First-principles data

Ba₀.₂₃₈Pb₀.₇₆₂TiO₃ (P4mm, #99), randomly mixed alloy | r²SCAN | formation energy -2.75 eV/atom
SrMo0.5Ge0.5O3 (P4/mmm), random alloy | r²SCAN+U | formation energy -2.57 eV/atom
monoclinic LaSmNBr₃ (C2/m, #12) | r²SCAN+rVV10 | formation energy -2.16 eV/atom
Y₃.₈₃₃Sc₂.₁₆₇WO₁₂ (R3̄, #148), randomly mixed alloy | r²SCAN | formation energy -3.59 eV/atom
Cd0.629Ge0.371Te (F-43m), random alloy | r²SCAN+rVV10 (remark: The cell didn't keep the structure that is given, since its atoms moved up to 1.2 Å from their sites and it was strained by 14%, so its values are those of a distorted form) | formation energy -0.23 eV/atom
Mg0.754Ca0.246S (Fm-3m), random alloy | r²SCAN | formation energy -1.84 eV/atom
tetragonal NbPd₉Cu₂ (P4/mmm, #123) | r²SCAN | formation energy -0.20 eV/atom
Mn3PdO8 (R-3m) | r²SCAN+U+rVV10 | formation energy -1.44 eV/atom
orthorhombic RbH₂SBr (Pmma, #51) | r²SCAN+rVV10 | formation energy -0.87 eV/atom
V₀.₂₅Al₀.₇₅B₂ (P6/mmm, #191), randomly mixed alloy | r²SCAN | formation energy -0.21 eV/atom
trigonal Mo₂SeS₃ (P3m1, #156) | r²SCAN+rVV10 | formation energy -0.93 eV/atom
BN0.923P0.077 (F-43m), random alloy | r²SCAN | formation energy -1.07 eV/atom
Rb5Ge2O6 (C2/c) | r²SCAN | formation energy -1.68 eV/atom
Ir₀.₅Pd₀.₅Ge (Pnma, #62), randomly mixed alloy | r²SCAN | formation energy -0.42 eV/atom
FeSbTe (P21/c) | r²SCAN | formation energy -0.01 eV/atom
Co₀.₇₅Re₀.₂₅ (P6₃/mmc, #194), randomly mixed alloy | r²SCAN | formation energy 0.15 eV/atom
Ga1.25Rh0.75Se3 (Cc), random alloy | r²SCAN (remark: The cell didn't keep the structure that is given, since its atoms moved up to 0.9 Å from their sites, so its values are those of a distorted form) | formation energy -0.42 eV/atom
TiSbSe4 (C2/m) | r²SCAN+rVV10 | formation energy -0.73 eV/atom
orthorhombic YTi₄N₆ (Cmcm, #63) | r²SCAN | formation energy -1.83 eV/atom
CdMgSe (Cd content 88.6%) (P6₃mc, #186), randomly mixed alloy | r²SCAN+rVV10 | formation energy -0.81 eV/atom
rhombohedral SrCaPdAl (R3m, #160) | r²SCAN+rVV10 | formation energy -0.47 eV/atom
perovskite lanthanum lutetium oxide | r²SCAN | formation energy -3.78 eV/atom
SrZr₀.₅Hf₀.₅O₃ (Pnma, #62), randomly mixed alloy | r²SCAN | formation energy -3.62 eV/atom
Y₀.₅Pr₀.₅VO₃ (Pnma, #62), randomly mixed alloy | r²SCAN+U | formation energy -3.23 eV/atom
SrZnSbBr (R-3m) | r²SCAN+rVV10 | formation energy -1.25 eV/atom
Ba2InNbO6 (Fm-3m) | r²SCAN | formation energy -2.90 eV/atom
orthorhombic Ca₆Ni₂Ag (Immm, #71) | r²SCAN | formation energy -0.08 eV/atom
In3AlN4 (Cm) | r²SCAN | formation energy -0.41 eV/atom
Cd2SeS (P3m1) | r²SCAN+rVV10 | formation energy -0.75 eV/atom
Pb0.857Cd0.143Se (Fm-3m), random alloy | r²SCAN+rVV10 | formation energy -0.66 eV/atom
hexagonal UCr₆P₄ (P6̄m2, #187) | r²SCAN | formation energy -0.55 eV/atom
monoclinic Ba₂LaAg₅S₆ (C2/m, #12) | r²SCAN | formation energy -1.26 eV/atom